## ScMnAl [Imma]
r2SCAN results
maximum on-site magnetic moment: 3.51 μB
magnetization: 0.00 T
modulus of the electron spin polarization P(E_F): 0.0 %
magnetic energy difference ΔE = E_other − E_FM (lowest-energy other order): -41 meV per magnetic atom

## TbRhBi [F-43m]
r2SCAN results
ρ: 10.71 g/cm^3
formation energy ΔE_cp relative to the most competing phases: -31 meV atom⁻¹
D(E_F): 0.99 per eV per atom

## CsTaS4 [Cmcm]
r²SCAN+rVV10 results
formation energy per atom: -1.03 eV atom⁻¹

## CsRbPtAs2 [Cmcm]
r2SCAN results
ρ: 5.80 g/cm^3
formation energy ΔE_cp relative to the most competing phases: -13 meV atom⁻¹
cohesion energy: 3.22 eV atom⁻¹

## MgBe4S5 [I-4]
r2SCAN results
volume per atom: 15.9 Å³ per atom

## Heusler LiRh2Si
r2SCAN results
calculated E_g: 0.00 eV

## Tl2SiS3 [P-1]
PBE results
volume per atom: 32.0 Å³ per atom

## KTiF4 [Cmcm]
r²SCAN+U results
ρ: 2.85 g/cm^3
formation energy ΔE_cp relative to the most competing phases: -18 meV atom⁻¹

## MnNi2Zn2 [R-3m]
r2SCAN results
formation energy per atom: -0.23 eV atom⁻¹

## Ca2Zn2HfN4 [R-3m]
PBEsol results
full-QHA α_V/3 at room temperature (PBEsol): 13.4 ppm/K
fraction of the positive thermal expansion canceled by negative-Grüneisen modes at room temperature (PBEsol): 0.0 %

## Mn2Fe2SiP [Pm]
r2SCAN results
formation energy per atom: -0.46 eV atom⁻¹

## Ba3SnN [P4/mmm]
PBE results
ρ: 5.28 g/cm^3
formation energy ΔE_cp relative to the most competing phases: 45 meV atom⁻¹
cohesion energy: 3.34 eV atom⁻¹
D(E_F): 0.98 per eV per atom

## NbBS [R3m]
r²SCAN+rVV10 results
volume per atom: 14.0 Å³ per atom

## V3Ru2Ir4Ga3 [Imm2]
r2SCAN results
ρ: 13.42 g/cm^3
formation energy ΔE_cp relative to the most competing phases: 56 meV atom⁻¹
cohesion energy: 5.80 eV atom⁻¹
D(E_F): 0.16 per eV per atom

## Cs2KAg3P2 [R-3m]
HSE06 results
calculated min. direct gap: 2.22 eV

## Ca2MnCoH8 [Amm2]
PBEsol results
volume per atom: 8.3 Å³ per atom

## Y2V2O3S2 [I4/mmm], double counting: following, kelvin: 600
PBEsol+DMFT at 600 K results
proportion of states on the magnetic ions at the poorer edge of the DMFT band gap, defined as 0 if the gap is absent or set by a broad band: 77 %

## Rb2PbF6 [P-3m1]
r²SCAN+rVV10 results
calculated E_g: 4.36 eV

## CrRuCl6 [P2/c]
r²SCAN+U results
remark: the magnetic order is undecided
magnetic moment per atom: 0.00 Bohr magnetons per atom

## SrLu2PtO5 [P4/mbm]
HSE06 results
calculated min. direct gap: 4.39 eV

## TaReO6 [R-3]
r2SCAN results
volume per atom: 13.3 Å³ per atom

## Ca2RhNbO6 [P21/c]
r2SCAN results
volume per atom: 11.7 Å³ per atom

## CoBeSi [Cmcm]
r2SCAN results
maximum on-site magnetic moment: 0.80 μB
magnetization: 0.07 T
modulus of the electron spin polarization P(E_F): 70 %
magnetic energy difference ΔE = E_other − E_FM (lowest-energy other order): -15.3 meV per magnetic atom

## LiMnRe3O12 [P1]
r²SCAN+U results
maximum on-site magnetic moment: 4.20 μB
magnetization: 0.00 T
magnetic energy difference ΔE = E_other − E_FM (lowest-energy other order): -4 meV per magnetic atom